* non-crystalline InGaZnO4, reaction Ga-O + H2O → Ga-OH + H-O of one molecule with one Ga-O bond, at one 1.91 Å bond picked for a low transition state, with the attacked Ga bonded to 5 O, and the leaving O to 2 Ga and 1 In at angles of 104° and 105° to the bond, in the product: r2SCAN+rVV10 (remark: a learned potential made the glass; other bonds change too) distance from the attacked Ga to the leaving O 2.82 Å, distance from the attacked Ga to the molecule's O 2.12 Å, distance from the molecule's O to the transferred H 1.51 Å, distance from the leaving O to the transferred H 1.02 Å